Simulation summary

## monoclinic Tl2VI4Cl2 in C2/m
r2SCAN+U+rVV10 results
net magnetization: 0.11 μB per atom

## rhombohedral Ta3V3Ir2 in R32
DFT (r2SCAN) results
unscreened intraband plasma energy: 3.75 eV
lowest volume plasmon energy Ep: 23.52 eV
Q_LSP (−ε′/ε″) at 633 nm: 0.09
solar absorptivity of the opaque material: 35 %
luminous transmittance T_lum for a 10 nm thin film: 11 %
width of the photon-energy range with hyperbolic dispersion: 0.00 eV

## ZnGa2Te4 in I-42m
r2SCAN shifted to the HSE06 gap with spin–orbit coupling results
zero-frequency electronic refractive index: 3.02
electronic part of the relative permittivity (εel): 9.13
real refractive index (589 nm): 3.51
long-wavelength birefringence: 0.033
birefringence at 589 nm: 0.056
direct absorption onset at α = 1 μm⁻¹: 1.28 eV

## rhombohedral Pd3Se8 in R-3
DFT (r2SCAN) results
imaginary part of the dielectric constant due to interband transitions at 0.5 eV: 42
imaginary part of the dielectric constant due to interband transitions at 0.75 eV: 27
imaginary part of the dielectric constant due to interband transitions at 1 eV: 16
imaginary part of the dielectric constant due to interband transitions at 1.25 eV: 15
imaginary part of the dielectric constant due to interband transitions at 1.5 eV: 14
imaginary part of the dielectric constant due to interband transitions at 2 eV: 12

## rhombohedral Li2PaPt2 in R-3m
DFT (r2SCAN) results
plasma energy ħω_p: 4.08 eV
√⟨v_F²⟩: 4.13 ×10⁵ m/s
bulk resistivity × electron mean free path: 13.2 ×10⁻¹⁶ Ω m²
ωp,min: 3.71 eV
maximum Drude plasma frequency: 4.25 eV
ρ0λ along the best axis: 12.1 ×10⁻¹⁶ Ω m²

## Rb2Ni2PdS4 in Fmmm
DFT (r2SCAN) results
average QTAIM charge of Rb: 0.83 e
average QTAIM charge of Ni: 0.50 e
average QTAIM charge of Pd: 0.21 e
average QTAIM charge of S: -0.72 e

## monoclinic Ag2CrO2(PO4) in C2/m
r2SCAN+U results
pressure derivative of the band gap: -4.9 meV/GPa
calculated hydrostatic deformation potential of the gap (dE_g/dlnV): 0.37 eV
calculated direct-gap volume deformation potential aV: -0.47 eV
hydrostatic bulk modulus: 75.3 GPa

## monoclinic Cs3Sm2TbTe6 in C2/m
r2SCAN+rVV10 results
electron DOS mass mde: 1.2 m_0
effective conduction band density of states (300 K): 3.3e+19 cm^-3
energy offset of the second conduction band from the first: 0.28 eV
effective mass of holes: 0.53 m_0
mdh*: 1.1 m_0
effective density of states at the valence band edge at 300 K: 2.8e+19 cm^-3

## triclinic C12H10CdN6O3 in P-1
r2SCAN+rVV10 shifted to the HSE06 gap results
589 nm refractive index along an indicatrix axis inclined at 27° to a: 1.69
refractive index at 589 nm for light polarized nearly perpendicular to the ab plane: 1.85
refractive index at 589 nm in a direction 44° from the b axis: 2.04

## RbRhF5 in Imma
r2SCAN shifted to the HSE06 gap results
calculated absorption onset energy minus bandgap: 0.66 eV
direct absorption onset at α = 10 μm⁻¹: 3.38 eV
direct contribution to the absorption coefficient at 589 nm: 0.00 per μm
ideal solar cell efficiency for a 0.5 μm thick absorber with direct absorption only: 2.2 %

## rhombohedral CaMgP2Se6 in R3
r2SCAN+rVV10 results
electron DOS mass mde: 3.2 m_0
effective conduction band density of states (300 K): 1.4e+20 cm^-3
energy offset of the second conduction band from the first: 0.39 eV
effective mass of holes: 1.6 m_0
mdh*: 5.1 m_0
effective density of states at the valence band edge at 300 K: 2.9e+20 cm^-3

## orthorhombic BaLa3Cr3TiO12 in Pmmm
r2SCAN+U results
Ti NQCC (absolute value): 9.18 MHz
highest nuclear quadrupole resonance frequency of titanium: 1.93 MHz

## triclinic Cu3Nb2O8 in P-1
DFT (r2SCAN) results
24 component of the elastic stiffness tensor in Voigt notation: 27.7 GPa
25 component of the elastic stiffness tensor in Voigt notation: 10.7 GPa
26 component of the elastic stiffness tensor in Voigt notation: 0.2 GPa
34 component of the elastic stiffness tensor in Voigt notation: 30.1 GPa
35 component of the elastic stiffness tensor in Voigt notation: 35.6 GPa
36 component of the elastic stiffness tensor in Voigt notation: -1.2 GPa

## triclinic La5Ga4SnSb10 in P1
r2SCAN+rVV10 results
La 5d projected DOS at the Fermi level (states/eV per La atom): 0.079
La 4f projected DOS at the Fermi level (states/eV per La atom): 0.041
Ga 4s projected DOS at the Fermi level (states/eV per Ga atom): 0.010
Ga 4p projected DOS at the Fermi level (states/eV per Ga atom): 0.051
Sn 5s projected DOS at the Fermi level (states/eV per Sn atom): 0.008
Sn 5p projected DOS at the Fermi level (states/eV per Sn atom): 0.042

## tetragonal IrPdP in P4/nmm
DFT (r2SCAN) results
formation energy from the elements: -0.51 eV/atom

## ZnMnP2O7 in P-1
r2SCAN+U shifted to the HSE06 gap results
zero-frequency electronic refractive index: 1.70
electronic part of the relative permittivity (εel): 2.89
real refractive index (589 nm): 1.71
long-wavelength birefringence: 0.025
birefringence at 589 nm: 0.025
Abbe coefficient: 70

## rhombohedral Rb2SrZn3F12 in R-3m
DFT (r2SCAN) results
minimum Zn–F interatomic distance: 1.88 angstrom
minimum Sr–F interatomic distance: 2.52 angstrom
minimum Rb–F interatomic distance: 2.74 angstrom

## orthorhombic Ba2AgAu2 in Immm
DFT (r2SCAN) results
DOS at the Fermi level (SOC included): 0.60 per eV per atom

## monoclinic Cs3MoS3 in C2/m
r2SCAN+rVV10 results
atomic volume: 34.8 Å^3/atom

## BaZn3Al4 in P4/mmm
DFT (r2SCAN) results
unscreened intraband plasma energy: 5.45 eV
minimum unscreened plasma energy over polarizations: 3.09 eV
lowest volume plasmon energy Ep: 11.93 eV
Q_LSP (−ε′/ε″) at 633 nm: 0.00
solar absorptivity of the opaque material: 36 %
luminous transmittance T_lum for a 10 nm thin film: 17 %

## orthorhombic Ti5MnPt6 in Immm
DFT (r2SCAN) results
remark: metallic, and in good metals electrons carry most of the heat
B/G ratio: 2.10
longitudinal sound velocity: 4.99 km/s
transverse acoustic velocity: 2.69 km/s
average acoustic velocity: 3.00 km/s
T_Debye: 361 K
theoretical minimum κL: 0.94 W/(m K)

## tetragonal La2ZrPt3Ge4 in P-4m2
DFT (r2SCAN) results
σ_abs/V for a small spherical nanoparticle in water at λ = 400–700 nm: 16 μm²/μm³
σ_abs/V for a small spherical nanoparticle in water at λ = 700–1350 nm: 5.5 μm²/μm³

## monoclinic Pd8Ge2P in C2/m
DFT (r2SCAN) results
unscreened intraband plasma energy: 4.44 eV
minimum unscreened plasma energy over polarizations: 3.45 eV
Q_LSP (−ε′/ε″) at 633 nm: 0.04
solar absorptivity of the opaque material: 43 %
luminous transmittance T_lum for a 10 nm thin film: 24 %
width of the photon-energy range with hyperbolic dispersion: 0.00 eV

## orthorhombic LaPd4As2 in Cmmm
DFT (r2SCAN) results
real permittivity ε′ at 633 nm: -0.02
ε″(633 nm): 16